DFT results

## (101) surface of α-cristobalite SiO2 with 4.9 Q³ silanols per nm², reaction O-WF5* + tBuOH → O-WF4(OtBu)* + HF (co-reactant's ligand exchange; following O-H* + WF6 → O-WF5* + HF; the grafted W is bonded to one O of the surface), periodic cell with a 1.63 nm² cross section
HSE06-D3(BJ)//r²SCAN+rVV10 results
lowest unoccupied level of the slab (after the step, with any gaseous product gone, relative to vacuum): -3.95 eV

## hydroxylated m-HfO2(-111) surface with 2.3 nm⁻² terminal and 2.3 nm⁻² bridging OH, reaction O-AlEt2* + H2O → O-AlEt(OH)* + C2H6 (co-reactant's ligand exchange; following O-H* + AlEt3 → O-AlEt2* + C2H6; the grafted Al is bonded to one O and one OH of the surface), periodic cell with a 1.31 nm² cross section
HSE06-D3(BJ)//r²SCAN+rVV10 results
lowest unoccupied level of the slab (after the step, with any gaseous product gone, relative to vacuum): -1.65 eV